DFT results

W alloyed with Te (T = 650 K) by r²SCAN => free energy of solute segregation to grain boundaries -2.102 eV, GB segregation energy at the energetically preferred site -2.796 eV, solute misfit volume 3.600 Å^3